Computed values

reaction PhMe* → cyclo[C(CH2)CHCHCHCHCH]* + H* on Mo(110)
functional: RPBE//rev-vdW-DF2
remark: not checked against measurements
ΔE of reaction with adsorbates at infinite separation: -0.52 eV

the first transition state in the aqueous cleavage of the In-O bond of InF2(H2O)-OIn(OH)2(H2O) (a cluster model of In2O3) by F⁻, 3 further explicit waters, etchant at 1 mol/L, a path on which the metal first binds the new group; at this point: In-F forms
functional: ωB97M-V/SMD//B3LYP-D4
In–O(leaving group) Wiberg bond index: 0.36
IAO charge on the central In atom: 1.62 e
IAO charge on the leaving O: -0.91 e
In-F WBO (bond being formed): 0.09

interstitial C impurity at an asymmetric Σ27 grain boundary in fcc Rh, (1 -4 1)/(-11 -4 5), misorientation 35.4°, stability rank 2 (of 129 sites, from the most stable down) by ML interatomic potential, 1.09 solute atoms per nm² of area
functional: r2SCAN
smallest distance between an carbon atom and any rhodium atom: 1.97 Å
Bader charge of the C solute: -0.54 e
Voronoi cell volume of the C solute: 9.6 Å³

bcc-Mo(110)/Ti<sub>2</sub>ON/bcc-Mo(110) with a roughly 10 Å melt-quenched Ti<sub>2</sub>ON layer, most stable of 3 small samples, stacking sequence given bottom to top, close-packed rows aligned
functional: r²SCAN + Landauer transport
remark: this method missed its lab check on sharp joins of pure metals; a learned potential made the glass
spin-up areal resistance: 8.24 fΩ m²
spin-down specific resistance: 8.54 fΩ m²

Sc-substituted rutile TiO<sub>2</sub> (8-f.u. supercell, 2 Sc_Ti, 1 oxygen vacancy), most stable candidate in the search, (101) layer of P1 symmetry locked in plane to the IrO<sub>2</sub> lattice, rutile prototype axes
functional: PBEsol on r²SCAN+rVV10 geometries
remark: not checked against measurements
a-axis Born effective charge averaged over the O atoms: -2.81 e
mean oxygen dynamical effective charge along the b axis: -2.69 e
site-averaged BEC of O along c: -3.13 e

aqueous equilibrium [MnCl3(H2O)2]⁻ + Cl⁻ ⇌ [MnCl4]²⁻ + 2 H2O
functional: LC-ωPBE-D3(BJ)/SMD//B3LYP-D4 with no outer waters
remark: the same calculation in ωB97M-V/SMD missed its lab check; the method's mean absolute error on like measurements is 8.8 log units
log K for binding at 25 °C: 7.2

gas-phase reaction Al(CH3)2Cl → Al(CH3) + CH3Cl
functional: rev-vdW-DF2//PBE0-D3(BJ)
remark: not checked against measurements
enthalpy of reaction at 298 K: 326.8 kJ/mol

hydroxylated monoclinic HfO2(-111), with 2.3 terminal OH and 2.3 bridging OH per nm², reaction O-H* + GaEt3 → O-GaEt2* + C2H6 (first ligand exchange), 1.31 nm² cell
functional: ωB97M-V//r²SCAN+rVV10
remark: not checked against measurements; other bonds change too
energy of reaction between isolated reactants and isolated products: -2.44 eV
reaction energy to the adsorbed product state, referenced to the separated reactants, before desorption: -1.76 eV

GaP (F-43m), S on P's site at the intrinsic stacking fault on (111), charge state +1
functional: r²SCAN (VASP)
remark: not checked against measurements; uncertain by about 0.005 eV from the potential step across the fault
dopant segregation energy at the site closest to the fault plane, taken from the side of the polar fault with the lower dopant energy, negative values meaning segregation is favored: -0.015 eV

clean Si0.25Ge0.75(001)-2×1, band of the Si-H stretch of SiH bonded to two Ge and Si (one mode per cell) at the reacting site after the step SiH2Cl2(g) → SiHCl2* + H* (at the two atoms of one dimer (bare Si and bare Si)), 2.5 nm² cell
functional: rev-vdW-DF2
remark: the product may have lower forms
mean bond distance of the stretching bonds: 1.507 Å

β-ZrF<sub>4</sub>(100) with one added ZrF<sub>4</sub> unit, reaction Zr(NH3)* + 4 F* → ZrF4(NH3)(g) at the added Zr atom (originally bonded to 6 F), 1.54 nm² supercell
functional: rev-vdW-DF2//r²SCAN+rVV10
remark: not checked against measurements
energy change on desorption of the etch product: 1.78 eV

amorphous Ga-Zn oxide (Ga:Zn = 1:1), O atom (bonded to 1 Ga and 2 Zn; 3.99 Å from the defect) at interstitial H (charge -1; as a hydroxyl; nearest metals Ga at 2.5 Å, Ga at 2.5 Å, Zn at 2.5 Å, Zn at 2.6 Å and Zn at 2.8 Å)
functional: HSE06 on r²SCAN geometries
remark: such values missed their lab check; a learned potential made the glass; metals trap two of the electrons, and in HSE06 such forms are almost never as stable as charge +1
C_Q(¹⁷O): 5.02 MHz

Ta(HF)NF<sub>2</sub>(ads) on nitrogen-terminated ε-TaN(10-11)
functional: rev-vdW-DF2
remark: some starts fell apart, so it may be short-lived
shortest Ta–N bond length between adsorbate and surface: 2.02 Å
shortest adsorbate-surface Ta-Ta bond length: 2.74 Å
shortest F–Ta bond length between adsorbate and surface: 2.11 Å
shortest N–Ta bond length between adsorbate and surface: 2.06 Å
longest intra-adsorbate Ta-F bond length: 2.42 Å
d_F–H of the adsorbed species: 0.96 Å

Al-substituted rutile TiO<sub>2</sub> (16-f.u. supercell, 2 Al_Ti, 1 oxygen vacancy), lowest-energy configuration found, (101) film under -1% biaxial strain, space group P1, ideal rutile axes, single domain, 0 K, constant strain
functional: r²SCAN+rVV10 with PBEsol's Born charges and ε∞
remark: this method missed its lab check; the rutile cell can't hold a distortion that may lower it; functionals disagree over twofold along one direction; for one orientation of the dopants; the cell is polar, so this may be a frozen ferroelectric's response; undoped rutile TiO2 comes out much too soft
average static dielectric constant: 173
static out-of-plane permittivity: 305
static dielectric constant ε<sub>0</sub> in the a direction: 79.1
static κ along the b axis: 76.1
static ε<sub>r</sub> along c: 364

third transition state in the aqueous cleavage of the Si-N bond of Si(NH2)2F-NHSiH3 (a cluster model of silicon nitride) by water (helped by F⁻), 3 further explicit waters, etchant at 1 mol/L, associative path; at this point: 2 H transfers
functional: B3LYP-D4/C-PCM
Si–N distance to the leaving group: 1.930 Å
magnitude of the unstable-mode frequency: 552 cm⁻¹

reaction W(N(CH3)2)* → W* + N(CH3)2* on Si-terminated tetragonal WSi2(112)
functional: optB88-vdW//rev-vdW-DF2
remark: the same calculation in rev-vdW-DF2 missed its lab check; the saddle has no imaginary mode on a rigid slab; the barrier may be too low, as DFT didn't follow the whole path
reaction barrier measured from the adsorbed reactant: 1.23 eV